Calculated properties

AuNiTe₂ [R3̄m]; TM; calculated band gap 0.0 eV